{"formula": "Ba2AuSb", "sg": "Fm-3m", "case": "(110) surface, 11.5 Å film", "xc": "PBEsol+D3", "ionization potential [eV]": 3.1}
{"formula": "MgRhPdZn", "sg": "No. 216", "case": "(110) surface plane, 8.6 Å thick", "xc": "DFT (r2SCAN)", "work function Φ [eV]": 4.4}
{"formula": "Cu3In2", "sg": "No. 164", "xc": "SevenNet-0 (machine-learned potential)", "K_0 [GPa]": 84}
{"formula": "karrooite (magnesium dititanate)", "case": "Co-on-Ti substitution, 1-in-12 replacement", "xc": "DFT (LDA)", "total spin moment m_s of the cell [Bohr magnetons]": 4.999, "maximum site-projected spin moment [Bohr magnetons]": 3.057}